{"compound": "low-density amorphous InGaZnO4 (4.75 g/cm³)", "system": "O atom (bonded to 1 Ga and 3 Zn; to 1 Ga and 2 Zn without the defect; 3.57 Å from the defect) at an O vacancy with one H 4.1 Å away (charge +1; as H on metal; the missing O was bonded to 2 Ga and 1 Zn; the metals nearest to the vacant site are Zn at 2.0 Å, Ga at 2.5 Å, Ga at 3.3 Å, In at 3.6 Å and In at 3.7 Å)", "method": "LAK on r2SCAN geometries", "remark": "such values missed their lab check; a learned potential made the glass; includes a lasting rearrangement of the glass; the sign means little, as η is near 1", "quadrupole coupling C_Q of ¹⁷O [MHz]": 3.52}
{"compound": "amorphous GaZnO_x (Ga/Zn = 1/1)", "system": "O atom (bonded to 2 Ga and 1 Zn; 2.85 Å from the defect) at an O vacancy holding one H (charge -1; as H on metal; the missing O was bonded to 2 Ga and 1 Zn; nearest metals Ga at 1.9 Å, Zn at 2.1 Å, Ga at 2.6 Å, Zn at 3.0 Å and Zn at 3.1 Å)", "method": "LAK on r2SCAN geometries", "remark": "such values missed their lab check; a learned potential made the glass; metals trap two of the electrons", "quadrupole coupling C_Q of ¹⁷O [MHz]": 4.14}
{"compound": "amorphous InZnO_x (In/Zn = 5/1)", "system": "O atom (bonded to 4 In at 2.11 to 2.36 Å), defect-free, melt-quenched sample 3", "method": "r2SCAN with semicore states", "remark": "such values missed their lab check; a learned potential made the glass", "quadrupole coupling C_Q of ¹⁷O [MHz]": 1.94}
{"compound": "amorphous 1:2:1 indium-gallium-zinc oxide", "system": "O atom (bonded to 3 Ga; 1.70 Å from the defect) at interstitial H (charge -1; as a hydroxyl; nearest metals Zn at 2.5 Å, Zn at 2.5 Å, Ga at 2.6 Å, Ga at 2.6 Å and Ga at 2.9 Å)", "method": "r²SCAN", "remark": "such values missed their lab check; a learned potential made the glass; metals trap two of the electrons, and in HSE06 such forms are almost never as stable as charge +1; includes a lasting rearrangement of the glass", "quadrupole coupling C_Q of ¹⁷O [MHz]": 4.68, "field-gradient asymmetry η": 0.66}
{"compound": "Ga2O3 in the amorphous phase", "system": "O atom (bonded to 3 Ga; 3.31 Å from the defect) at an O vacancy holding one H (charge +1; as H on metal; the missing O was bonded to 3 Ga; nearest metals Ga at 1.7 Å, Ga at 2.1 Å, Ga at 2.3 Å, Ga at 3.3 Å and Ga at 3.3 Å)", "method": "LAK on r2SCAN geometries", "remark": "such values missed their lab check; a learned potential made the glass", "quadrupole coupling C_Q of ¹⁷O [MHz]": 5.36}
{"compound": "amorphous Ga-Zn oxide (Ga:Zn = 5:1)", "system": "O atom (bonded to 2 Ga and 1 Zn; 3.43 Å from the defect) at an O vacancy holding one H (charge +1; as H on metal; the missing O was bonded to 3 Ga; nearest metals Ga at 1.6 Å, Ga at 1.9 Å, Ga at 2.3 Å, Ga at 3.2 Å and Ga at 3.6 Å)", "method": "r²SCAN", "remark": "such values missed their lab check; a learned potential made the glass; includes a lasting rearrangement of the glass", "quadrupole coupling C_Q of ¹⁷O [MHz]": 4.75, "field-gradient asymmetry η": 0.20}
{"compound": "amorphous InZnO_x (In/Zn = 2/1)", "system": "O atom (bonded to 4 In at 2.14 to 2.28 Å), defect-free, melt-quenched sample 6", "method": "r2SCAN with semicore states", "remark": "such values missed their lab check; a learned potential made the glass", "quadrupole coupling C_Q of ¹⁷O [MHz]": -2.65}
{"compound": "amorphous InZnO_x (In/Zn = 1/5)", "system": "O atom (neighbours Zn at 1.90 Å (which has 4 O), Zn at 1.93 Å (4 O), Zn at 1.97 Å (3 O), In at 2.22 Å (6 O); 3.11 Å from the defect) at interstitial H (charge -1; as H on metal; nearest metals Zn at 1.6 Å, In at 1.9 Å, Zn at 2.2 Å, Zn at 3.1 Å and In at 3.2 Å)", "method": "r²SCAN", "remark": "such values missed their lab check; a learned potential made the glass; usually not the lowest form at this charge; includes a lasting rearrangement of the glass", "quadrupole coupling C_Q of ¹⁷O [MHz]": -2.09, "field-gradient asymmetry η": 0.70}